Q: What does a collision-limit estimate on PBE0-D3(BJ) give for the gas-phase reaction AlCl2(NHiPr) → AlCl2 + NHiPr (remark: not checked against measurements)?
A: The log10 of an upper bound on the high-pressure rate constant in s⁻¹ (200 °C) is -24.2, the log10 of an upper bound on the high-pressure rate constant in s⁻¹ (300 °C) is -16.4 and the log10 of an upper bound on the high-pressure rate constant in s⁻¹ (400 °C) is -11.0.

Task: estimate the r²SCAN+rVV10 result for a C atom (in C6H18N3Si; bonded to 3 H and N; one of 6 alike) of the adsorbed product of the step O-H* + SiH(NMe2)3 → O-Si(NMe2)3* + H2 on α-cristobalite SiO2(101) with 4.9 single silanols per nm² (coverage 0.61 per nm²) (remark: the product may have lower forms).
Answer: shortest bond length C-H 1.09 Å, longest bond length C-H 1.10 Å, bond length C-N 1.45 Å and height above the adsorbate-free surface's top heavy atom 2.6 Å

Q: What does rev-vdW-DF2//r²SCAN+rVV10 give for the reaction [C2H5O]* + MoCl5 → Cl* + [C2H5O]MoCl4 at a full inhibitor layer of ethanol (bound by EtOH + OH* → C2H5O* + H2O; 5.9 per nm²), less one molecule per cell, on amorphous HfO2 with 6.7 OH per nm² (1.19 nm² cell) (remark: not checked against measurements; one patch of a glass that a learned potential made; the separated products may be too high)?
A: The reaction energy (from the separated reactants to the separated products) is -0.85 eV.

Q: What does ωB97X-D3(BJ) give for the reactant complex of the gas-phase reaction MoH2Cp2 + SiF(OSiH3)3 → MoHCp2F + SiH(OSiH3)3 (singlet; second reactant: a molecular model of a fluoride; surface modeled: silica)?
A: The Mo-H distance (bond that the reaction breaks) is 1.67 Å, the Mo-H Mayer bond order (bond that the reaction breaks) is 0.80, the Si-F distance (bond that the reaction breaks) is 1.59 Å, the Si-F Mayer bond order (bond that the reaction breaks) is 1.15, the Mo-F distance (bond that the reaction forms) is 4.21 Å and the Mo-F Mayer bond order (bond that the reaction forms) is 0.00.